DFT results

formula, space group, system, method, remark, ΔE_sub [eV]
Co2AlSi2, P-3m1, "Mn substituting for Al, 1 in 6", MACE-MPA-0 (machine-learned potential), -, 0.9
CaMo₂O₄, Imma, "vanadium substituting for Mo, 1 in 8", GAM, doubtful: it includes the strain energy of another functional's geometry, -1.8
Zr4RuN2, Cmcm, "S substituting for N, 1 in 8", MS-B86bl, doubtful: it includes the strain energy of another functional's geometry, 0.9
TaTi₅O₁₂, C2/m, "S substituting for O (site 2 of 5), 1 in 24", DFT-PBEsol, -, 4.5